Calculated properties

We ran PBE on the (001) surface of gallium tantalum selenide (GaTa4Se8) (F-43m) (15.5 Å film) and found that its work function is 4.6 eV.
Experiment gives GeO2 (rutile, P42/mnm) a work function of 5.5 eV. When the (001) surface of GeO2 (I4_1/amd) (13.7 Å film) is calculated with PBE, the work function is 6.9 eV.
We ran PBEsol on the (100) surface of titanium molybdenum nitride (Ti3MoN2) (Imm2) (8.3 Å film) and found that its work function is 3.6 eV.
When the (001) surface of Ti3CN2 (I4/mmm) (19.1 Å film) is calculated with PBEsol, the work function is 3.0 eV.
We ran PW91 on the (010) surface of titanium chromium nitride (Ti2CrN3) (Immm) (6.3 Å film) and found that its work function is 3.2 eV.
When the (010) surface of Fe2SiP (Pmc2_1) (17.7 Å film) is calculated with PBE (remark: doubtful), the work function is 3.9 eV.
When the (110) surface of Co-Cu compound CoCu2 (Fm-3m) (7.8 Å film) is calculated with PBEsol, the work function is 4.0 eV.
We ran PBEsol on the (001) surface of rock salt ScSe (8.1 Å film) and found that its work function is 3.0 eV.
We ran PBE+D3(BJ) on the (11-20) surface of Ga2CO (P3m1) (8.3 Å film) (remark: doubtful) and found that its work function is 4.9 eV.
When the (001) surface of zirconium platinum silicide (ZrPtSi) (Pnma) (15.2 Å film) is calculated with PBE, the work function is 3.8 eV.
We ran PBEsol on the (010) surface of Sc4AlGaN6 (C2/m) (4.6 Å film) and found that its work function is 3.2 eV.
Measurements on the (110) surface of Cu (Fm-3m) find a work function of 4.7 eV (fcc, (110) face). We ran PBE+D3(BJ) on the (110) surface of Cu (Fm-3m) (8.8 Å film) and found that its work function is 4.3 eV.